First-principles data

Formula & Space group & System & Theory & Work function Φ [eV] \\
\hline
Y6MnSn2(10-10) surface & P-62m & 20.9 Å film & DFT (r2SCAN) & 3.11 \\